DFT results

Task: estimate the DFT-r2SCAN result for Ni6Y2B (space group R-3m).
Answer: EFG Vzz (Y) -1.89 ×10²¹ V/m², yttrium electric field gradient (EFG) asymmetry parameter 0.00, EFG Vzz (Ni) 2.08 ×10²¹ V/m², nickel electric field gradient (EFG) asymmetry parameter 0.85, Ni quadrupolar coupling constant CQ (absolute value) 8.16 MHz and maximum nickel nuclear quadrupole resonance (NQR) frequency 4.54 MHz

Task: estimate the DFT-r2SCAN result for AuInSn (space group P42/mmc).
Answer: width of the energy range where the principal components of Re ε differ in sign 0.00 eV and average interband dielectric loss factor ε″ over the 800–2500 nm band 45